Within r2SCAN+rVV10, Cr(110) on TaN(110) (rock salt structure) is found to have an interfacial separation of 1.81 Å. Within r2SCAN+rVV10, ThSe(100) (Fm-3m) covered by Au(100) (Fm-3m) is found to have a work of separation per unit area of 2.39 J/m2, a minimum distance across the interface d_min of 3.02 Å and a V_CPD of 2.57 eV. Within r2SCAN+rVV10, Gd₂BiO₂(001) (I4/mmm) covered by Al(100) (Fm-3m), coincidence cell 4 is found to have a work of separation per unit area of 2.39 J/m2, a minimum distance across the interface d_min of 3.36 Å and a V_CPD of 0.250 eV. R-3m KLuS2(10-14) on P63/mmc WSe2(0001), fit 2 was studied in r2SCAN+rVV10 with HSE06 band edges, where its valence band offset E_v(KLuS₂) − E_v(WSe₂) equals -0.395 eV and its conduction band offset E_c(KLuS₂) − E_c(WSe₂) equals 1.47 eV.